Computed values

When Hf₂NiAl₃ [#166] is calculated with r2SCAN, the formation energy is -0.6 eV/atom.
We ran LDA on In5B3As5Sb3 [R3m] (remark: doubtful: it includes the strain energy of another functional's geometry) and found that its formation energy is 0.3 eV/atom.